{"formula": "orthorhombic NbSiCSn", "sg": "Pmm2, No. 25", "xc": "r2SCAN", "density of states within about 0.2 eV of the Fermi level [states/eV per atom]": 0.584, "mean Fermi velocity [10⁵ m/s]": 3.398}
{"formula": "cubic BaGd", "sg": "Pm-3m, No. 221", "case": "ε_biax = -1% in the (001) plane", "xc": "PBE", "remark": "doubtful", "density of states within about 0.2 eV of the Fermi level [states/eV per atom]": 2.391, "spin polarisation near the Fermi level [%]": -34.25}
{"formula": "tetragonal InAuP2", "sg": "P-4m2, No. 115", "xc": "SCAN", "density of states within about 0.2 eV of the Fermi level [states/eV per atom]": 0.203, "mean Fermi velocity [10⁵ m/s]": 6.689}
{"formula": "tetragonal SnZnS2", "sg": "P4mm, No. 99", "xc": "MS2", "density of states within about 0.2 eV of the Fermi level [states/eV per atom]": 0.141}